First-principles data

PBE+D3(BJ) gives ordered In0.25Ga0.75Se0.5S0.5 [P3m1, No. 156] (external pressure of 3 GPa) a dilatation ΔV/V of -7.316 %. PBEsol predicts that Cu2PF [R-3m, No. 166] (external pressure of 6 GPa) has a dilatation ΔV/V of -5.484 %.